First-principles data

r2SCAN gives Na3SeF (Pm-3m) a volume of 17.9 Å³ per atom.